Calculated properties

With AM05, we obtain for orthorhombic Sn2Ba [Pnma] (remark: doubtful: it includes the strain energy of another functional's geometry) an E_form of -0.6 eV/atom. With r2SCAN, we obtain for orthorhombic GaZnCaSr [Amm2] an E_form of -0.3 eV/atom. With PBEsol, we obtain for rhombohedral AgBa2KBr6 [R3] an E_form of -1.8 eV/atom. With PBEsol, we obtain for cubic SnPt6Sb [Fm-3m] an E_form of -0.3 eV/atom. Calculations on cubic aluminium orthovanadate (AlVO4) [F-43m] with SCAN yield an E_form of -2.9 eV/atom. With PBEsol, we obtain for orthorhombic TaAsSe [Pbcm] an E_form of -0.4 eV/atom. With SCAN+rVV10, we obtain for Na2AsF5 [I4mm] an E_form of -2.6 eV/atom. With HSE06, we obtain for tetragonal InPt2Sr2Si [P4mm] an E_form of -0.7 eV/atom. With r2SCAN+rVV10, we obtain for PbGeO4 [I41md] an E_form of -1.4 eV/atom. Calculations on cubic Cd3BeTe4 [P-43m] with BEEF-vdW yield an E_form of -0.4 eV/atom. With PBEsol, we obtain for rhombohedral ordered Ga0.4Al0.6P0.6As0.4 [R3m] an E_form of -0.5 eV/atom. With AM05, we obtain for trigonal AlGa4ScAs6 [P3m1] (remark: doubtful: it includes the strain energy of another functional's geometry) an E_form of -0.4 eV/atom. With BEEF-vdW, we obtain for tetragonal Pd5LaP [P4/mmm] an E_form of -0.7 eV/atom. With PBEsol, we obtain for monoclinic Hg3Se2Te [C2] an E_form of -0.1 eV/atom. Calculations on YScO3 [R3c] with HSE06 yield an E_form of -3.8 eV/atom. With rev-vdW-DF2, we obtain for monoclinic BiAlO3 [C2/m] (remark: doubtful: it includes the strain energy of another functional's geometry) an E_form of -2.3 eV/atom. Calculations on cubic ordered PdAl0.25Ga0.75 [Im-3m] with MACE-MPA-0 (machine-learned potential) yield an E_form of -0.6 eV/atom. With HSE06, we obtain for MgZn3Se2Te2 [Pm] an E_form of -0.9 eV/atom. Calculations on cubic Ba3GeN [Pm-3m] with r2SCAN yield an E_form of -0.5 eV/atom. With HSE06, we obtain for tetragonal Cu3Nb [I4/mmm] (remark: doubtful: it includes the strain energy of another functional's geometry) an E_form of 0.1 eV/atom. Calculations on tetragonal BiLiSr [I4_1md] with LDA (remark: doubtful: it includes the strain energy of another functional's geometry) yield an E_form of -0.8 eV/atom. With mBEEF, we obtain for CsKSe [F-43m] an E_form of -1.2 eV/atom. With TM, we obtain for orthorhombic V3CN2 [Amm2] (remark: doubtful: it includes the strain energy of another functional's geometry) an E_form of -0.8 eV/atom. Calculations on rhombohedral Sc3S2 [R-3m] with SevenNet-l3i5 (machine-learned potential) yield an E_form of -1.5 eV/atom. With r2SCAN, we obtain for cubic YOH [F-43m] an E_form of -2.5 eV/atom. With r2SCAN, we obtain for cubic InIr2Ti [Fm-3m] an E_form of -0.6 eV/atom. With WC, we obtain for tetragonal AgYF4 [P4/mmm] an E_form of -3.1 eV/atom. With PET-OMAD-S (machine-learned potential), we obtain for monoclinic Si2GeGa [Cm] (remark: doubtful: it relaxed to a cell whose proportions differ from the given one's by over 8%) an E_form of 0.2 eV/atom. With optB88-vdW, we obtain for trigonal RhK2O2F [P-3m1] an E_form of -1.9 eV/atom. With PBEsol, we obtain for orthorhombic ZnNiLu2 [Amm2] an E_form of -0.4 eV/atom. With LDA, we obtain for cubic BiIrS [P2_13] (remark: doubtful: it includes the strain energy of another functional's geometry) an E_form of -0.4 eV/atom. With rVV10, we obtain for tetragonal Al2PtNi [I-4m2] an E_form of -0.7 eV/atom.